r2SCAN gives monoclinic BiF5Tl2 (#5) an energy of formation of -2.2 eV/atom.
r2SCAN gives orthorhombic O5Sr3 (#44) an energy of formation of -2.3 eV/atom.
r2SCAN gives orthorhombic B4FeLu (#65) an energy of formation of -0.6 eV/atom.
r²SCAN+D4 predicts that orthorhombic ClNSi (#29) has an energy of formation of -1.4 eV/atom.
r2SCAN gives orthorhombic As2Li2NiRu (#26) an energy of formation of -0.6 eV/atom.
r2SCAN gives orthorhombic InNaO (#63) an energy of formation of -1.3 eV/atom.
r²SCAN+rVV10 gives tetragonal AuBa2Li7 (#139) an energy of formation of -0.1 eV/atom.
r²SCAN+D4 gives orthorhombic C2N4Ti (#60) an energy of formation of -0.5 eV/atom.
r²SCAN+rVV10 gives KIrS2 (R-3m) an energy of formation of -0.9 eV/atom.
r2SCAN gives LaP3O9 (C2/m) an energy of formation of -2.7 eV/atom.
r2SCAN predicts that rhombohedral CNTiV (#160) has an energy of formation of -1.2 eV/atom.
r²SCAN+rVV10 gives Cs3H(SH)2 (P4/mmm) an energy of formation of -0.8 eV/atom.
r2SCAN predicts that rhombohedral BaFNSr (#160) has an energy of formation of -2.0 eV/atom.
HSE06 predicts that orthorhombic AsRbTeZn2 (#62) has an energy of formation of -0.6 eV/atom.
r2SCAN predicts that cubic AlTc2Ti (#225) has an energy of formation of -0.4 eV/atom.
r2SCAN predicts that Li2BeF4 (R-3) has an energy of formation of -3.3 eV/atom. As measured, it has a formation enthalpy of -543.4 kcal/mol, or -3.366 eV/atom (298 K).
r2SCAN predicts that RhPtZn2 (Fm-3m) has an energy of formation of -0.6 eV/atom.
r²SCAN+U gives monoclinic FeO6Pb2V (#8) an energy of formation of -1.8 eV/atom.
r2SCAN predicts that cubic CoGeMnNi (#216) has an energy of formation of -0.3 eV/atom.
r2SCAN gives B2 AuLu (#221) an energy of formation of -0.9 eV/atom.
r2SCAN gives cubic H6MgPdRa2 (#225) an energy of formation of -0.4 eV/atom.
r2SCAN gives PbPd(CO3)2 (P-1) an energy of formation of -1.2 eV/atom.
r2SCAN gives rhombohedral Lu2STh (#166) an energy of formation of -1.0 eV/atom.
r2SCAN predicts that rhombohedral CuLiPd2 (#166) has an energy of formation of -0.2 eV/atom.